formula & case & functional & remark & result \\
\hline
Ru(0001) surface with a 1/4 ML p(2×2) oxygen adlayer in hcp hollow sites & O atom (bonded to C and Si) of intact adsorbed (3-aminopropyl)triethoxysilane, coverage 0.57 per nm² & r2SCAN+rVV10 & - & internuclear distance of the oxygen-carbon bond 1.44 Å; internuclear distance of the oxygen-silicon bond 1.63 Å; Δz above the uppermost heavy atom of the adsorbate-free surface 3.6 Å \\
fluorinated ZnO(10-10) surface of wurtzite, 11.9 F per nm² & O atom (bonded to C, and to Zn of the surface; accepting an H bond from O) of intact adsorbed hexafluoroacetylacetone (enol), coverage 0.75 per nm² & r2SCAN+rVV10 & the surface is metastable, as it has a lower form; at best metastable, as a reacted form is lower; a bond of the surface opens & internuclear distance of the oxygen-carbon bond 1.26 Å; adsorbate–surface O–Zn bond length 2.04 Å; H···acceptor distance of the hydrogen bond accepted from O 1.68 Å; Δz above the uppermost heavy atom of the adsorbate-free surface 1.4 Å \\
hydroxylated m-ZrO2(-111) slab with 4.5 bridge-bonded OH per nm² of surface & O atom (bonded to C and Al, and to Zr of the surface) of intact adsorbed AlMe2(OiPr), coverage 0.75 per nm² & r2SCAN+rVV10 & a bond of the surface opens & internuclear distance of the oxygen-carbon bond 1.45 Å; internuclear distance of the oxygen-aluminum bond 1.83 Å; adsorbate–surface O–Zr bond length 2.22 Å; Δz above the uppermost heavy atom of the adsorbate-free surface 0.9 Å \\
monoclinic HfO2(001) after fluorination, with 7.6 F atoms/nm² in bridge sites & O atom (bonded to C, and to Hf of the surface; accepting an H bond from O) of intact adsorbed acetylacetone (enol), coverage 0.95 per nm² & r2SCAN+rVV10 & one of several forms of this termination; the surface is metastable, as it has a lower form & internuclear distance of the oxygen-carbon bond 1.28 Å; adsorbate–surface O–Hf bond length 2.20 Å; H···acceptor distance of the hydrogen bond accepted from O 1.64 Å; Δz above the uppermost heavy atom of the adsorbate-free surface 1.0 Å \\
β-Si3N4(0001) termination carrying 6.0 NH2 + 6.0 NH per nm² & O atom (in a molecule with no bond to the surface; bonded to C; accepting an H bond from N, accepting an H bond from O) of intact adsorbed 2,2,6,6-tetramethyl-3,5-heptanedione (enol), coverage 0.67 per nm² & r2SCAN+rVV10 & - & internuclear distance of the oxygen-carbon bond 1.26 Å; H···acceptor distance of the hydrogen bond accepted from N 2.23 Å; H···acceptor distance of the hydrogen bond accepted from O 1.48 Å; Δz above the uppermost heavy atom of the adsorbate-free surface 3.1 Å \\
hydroxylated (001) surface of anatase TiO2 with 4.7 terminal OH groups per nm² & O atom (in C2H7O3Ti; bonded to C and Ti) of the adsorbed product of the step O-Ti(OMe)3* + H2O → O-Ti(OH)(OMe)2* + MeOH (earlier: Ti(OMe)4 monomer binds at O-H and loses OMe as MeOH), coverage 0.78 per nm² & r2SCAN+rVV10 & the real surface's full reconstruction is left out; the product may have lower forms & internuclear distance of the oxygen-carbon bond 1.41 Å; internuclear distance of the oxygen-titanium bond 1.79 Å; Δz above the uppermost heavy atom of the adsorbate-free surface 2.2 Å \\
bare MgO(100) & O atom (bonded to C and Si, and to Mg of the surface; one of 4 alike) of intact adsorbed Si(OEt)4, coverage 0.71 per nm² & r2SCAN+rVV10 & - & internuclear distance of the oxygen-carbon bond 1.43 Å; internuclear distance of the oxygen-silicon bond 1.74 Å; adsorbate–surface O–Mg bond length 2.18 Å; Δz above the uppermost heavy atom of the adsorbate-free surface 2.2 Å \\
clean Cu(111) & O atom (bonded to C and Si, and to Cu of the surface) of intact adsorbed Si(OEt)4, coverage 0.67 per nm² & r2SCAN+rVV10 & - & internuclear distance of the oxygen-carbon bond 1.45 Å; internuclear distance of the oxygen-silicon bond 1.63 Å; adsorbate–surface O–Cu bond length 2.35 Å; Δz above the uppermost heavy atom of the adsorbate-free surface 2.4 Å \\